Formula  System  Method  Remark  ΔEB(In 1s, initial state) with respect to the pristine-film In average [eV]  In 1s binding energy shift without final-state effects, relative to the same atom in the absence of the defect [eV]
low-density amorphous InGaZnO4 (5.24 g/cm³)  In atom (bonded to 6 O; 2.72 Å from the defect) at an O vacancy holding two H (charge +2; as one H on metal and a hydroxyl; the missing O was bonded to 2 In and 1 Ga; nearest metals Ga at 1.8 Å, In at 2.3 Å, In at 2.4 Å, Ga at 3.2 Å and In at 3.4 Å)  r2SCAN meta-GGA  not checked against measurements; a learned potential made the glass; without the cell's charged background, about 0.2 eV higher per unit of positive charge; with the core hole its sign may differ  0.25  0.22